[PBEsol on HSE06 geometries] zircon-type hafnium orthosilicate, Si_Hf-V_Hf pair, charge -1, spin 1/2, about C1 symmetry, nucleus: Si with 4 O at 1.62 to 1.63 Å, 3.49 Å from the atom with the most spin: net spin on the atom (in its Voronoi cell) = 0.000 electrons
[PBEsol on HSE06 geometries] hexagonal La2O3 (space group P-3m1), Si on La's site next to a vacancy of O, charge +2, spin 1/2, on the O site with 6 La at a mean 2.73 Å, about Cs symmetry, nucleus: La with 7 O at 2.38 to 2.75 Å, 6.13 Å from the atom with the most spin: net spin on the atom (in its Voronoi cell) = 0.002 electrons